Within r²SCAN, ScZrC2 [R-3m, No. 166] (spin-orbit: if heavy) is found to have a logarithmic mean energy of the phonons that couple in r2SCAN, with any correction for spin-orbit coupling of 44.0 meV, a London penetration depth without defects in r2SCAN, with any correction for spin-orbit coupling of 39 nm, a coherence length without defects in r2SCAN, with any correction for spin-orbit coupling of 326 nm, a spread of the superconducting gap over the Fermi surface in r2SCAN, with any correction for spin-orbit coupling of 83 % and a product of λ and the phonons' mean square energy in r2SCAN, with any correction for spin-orbit coupling of 1077 meV².

Within r2SCAN+rVV10, CsAgCuNbTe4 [Ama2, No. 40] is found to have a net magnetic moment of 0.00 μB/atom.

BaNdMgTaO6 [P21] (temperature: 600) was studied in r²SCAN, where its lattice thermal conductivity in its best direction at 600 K by the Boltzmann equation in r2SCAN equals 2.16 W/(m K), its mean lattice thermal conductivity with one isotope of each element at 600 K by the Boltzmann equation in r2SCAN equals 2.07 W/(m K), its share of the heat-carrying phonons' scattering that is by four-phonon collisions at 600 K by the Boltzmann equation in r2SCAN equals 8.6 %, its free path beyond which half of the heat is carried at 600 K by the Boltzmann equation in r2SCAN equals 26.0 nm, its lattice thermal conductivity along a at 600 K by the Boltzmann equation in r2SCAN equals 2.16 W/(m K) and its lattice thermal conductivity along b at 600 K by the Boltzmann equation in r2SCAN equals 2.07 W/(m K).

Cu4CdZnO8 [I-4] (temperature: 900, bands: hse06, carriers: electrons, doping: 19) was studied in strained cells' levels (r2SCAN, without spin-orbit coupling), where its electrons' deformation potential equals 1.2 eV.

Within GGA-PBEsol, V2Au3N(0001) [P-3m1, No. 164] is found to have a surface energy of 0.99 J/m2.

Ba3Sn2O6 [R3c, No. 161] (gap: G0W0) was studied in the Bethe-Salpeter equation (on r2SCAN's bands), where its binding energy of the lowest singlet exciton by the Bethe-Salpeter equation equals 0.620 eV, its separation of the first bright exciton from the lowest singlet equals 0.000 meV, its separation of the lowest singlet from the first that isn't dark equals 0.000 meV, its total oscillator strength of the first bright exciton equals 0.62 per nm³, its best-polarised oscillator strength of the first bright exciton equals 0.9 per nm³ and its height of the lowest singlet exciton above the lowest triplet equals 616.2 meV.

Ti4C3 [R-3m, No. 166] was studied in GGA-PBEsol, where its volume equals 11.2 Å³/atom.

TiVO3 [R3c, No. 161] was studied in Slack's formula on r2SCAN's elastic constants, where its lattice thermal conductivity at 300 K by Slack's formula equals 10.9 W/(m K).

Within r2SCANh, TlScZr3Ti4O16 [P1, No. 1] is found to have a theoretical band gap of 4.89 eV.

Within r2SCAN+rVV10, TlCdAsSe3(0 2 1) [Pmn21, No. 31] (remark: may be polar) is found to have a surface energy of 0.41 J/m2.

ZrTi2B4C [R-3m, No. 166] was studied in r²SCAN, where its resistivity at 300 K of a square wire 8 nm wide in r2SCAN equals 32.6 μΩ cm.

Within HSE, CdAs2Cl2 [R-3m, No. 166] is found to have a theoretical least direct gap of 1.85 eV.

Within r2SCAN+U, Cu3ScGa2O6 [P-3m1, No. 164] is found to have a formation energy of -1.93 eV/atom.

ScSbTe3 [R3m, No. 160] (temperature: 300) was studied in Boltzmann equation in r2SCAN+rVV10, where its mean lattice thermal conductivity at 300 K by the Boltzmann equation in r2SCAN equals 2.79 W/(m K), its lattice thermal conductivity in r2SCAN with dispersion forces at 300 K in the worst direction equals 1.21 W/(m K), its ratio of the best direction's lattice thermal conductivity to the worst's at 300 K by the Boltzmann equation in r2SCAN equals 2.97, its mean width of the phonons, as a share of their frequency, in r2SCAN with dispersion forces at 300 K equals 1.7 % and its share of the lattice thermal conductivity that is tunnelling between modes at 300 K by the Boltzmann equation in r2SCAN equals 2.09 %.

Within r²SCAN, TaWB2 [Imma] is found to have a density of 14.91 g/cm³, an energy above competing phases of 8 meV/atom, a cohesive energy of 7.71 eV/atom and a states at Fermi level of 0.34 per eV per atom.

Within r2SCAN+rVV10, GaAl4P5 [R3m] is found to have a formation energy of -0.68 eV/atom.

BiV3O9(2 0 -1) [C2/m, No. 12] was studied in r2SCAN+rVV10, where its surface energy equals 0.48 J/m2.

Ba2SrC4N2 [P21/c, No. 14] (temperature: 900, bands: hse06, carriers: electrons, doping: 19) was studied in AMSET without the carriers' screening of phonons (r2SCAN's bands fitted to HSE06's, with spin-orbit coupling), where its Seebeck coefficient with 10¹⁹ electrons per cm³ at 900 K by AMSET equals -512 μV/K, its peak power factor with electrons at 900 K by AMSET equals 5.2 μW/(cm K²), its peak power factor with electrons at 900 K by AMSET along the best axis equals 7.2 μW/(cm K²), its ratio of the best axis's peak power factor with electrons at 900 K by AMSET to the worst axis's at that doping equals 3.7 and its peak figure of merit with electrons at 900 K for an assumed lattice equals 0.39.

Within strained cells' levels (r2SCAN, without spin-orbit coupling), HgZnTe2 [P-4m2, No. 115] is found to have a holes' deformation potential of 2.7 eV.

InWO4 [C2/m, No. 12] was studied in r2SCAN+U, where its theoretical band gap equals 1.63 eV.

Zn2OSe [I-42d] was studied in r²SCAN, where its volume equals 16.4 Å³/atom.

The (0001) surface of 3R-CaSi2 [R-3m] was studied in r2SCAN+rVV10, where its surface energy equals 1.34 J/m2.

Within HSE06, on the structure from r2SCAN, of the electrons alone, at long wavelengths, HfSnO3 [R3m, No. 160] is found to have a birefringence in HSE06 of 0.070 and a refractive index in HSE06 of 2.222.

HgGe2O5 [Pbam] (wavelength: 355, thickness: 2000, diameter: 80, bias: 5, gap: HSE06, bands: semilocal) was studied in HSE06, with r2SCAN's spin-orbit correction, where its theoretical band gap in the photodiode equals 2.29 eV.